Computed values

PtSn₂ (space group P2₁/c, no. 14), (010) facet, 13.1 Å thin film by r2SCAN meta-GGA → computed band gap Eg 0.00 eV
Zr₂TiN (space group Immm, no. 71), (100) facet, 6.6 Å thin film by DFT-LDA → mean density of states in a window of roughly ±0.2 eV centred on EF 1.251 states/eV per atom
TiCoSi (space group P4/nmm, no. 129) by mBEEF → mean density of states in a window of roughly ±0.4 eV centred on EF 0.615 states/eV per atom
Mo₂Ru₃Co (space group Cm, no. 8) by DFT (PBEsol) → magnetic moment 0.04 μB per atom
RhPt₄Al₅ (space group P4/m, no. 83), (101) facet, 8.5 Å thin film by HSE06 hybrid DFT (remark: doubtful: it includes the strain energy of another functional's geometry) → E_surf 1.63 J/m²
BaMg₄Pd (space group Pmma, no. 51), neutral missing Pd atom, supercell size: 24 atoms by HSE06 hybrid DFT → mean density of states in a window of roughly ±0.4 eV centred on EF 0.525 states/eV per atom
Y2ZnIn (space group Fm-3m), (110) surface, 7.7 Å film by HSE06 hybrid DFT → computed band gap Eg 0.00 eV
Ti2Cu3Al (space group P63/mmc) by r2SCAN meta-GGA → lattice parameter a 4.945 Å, unit-cell edge length c 7.882 Å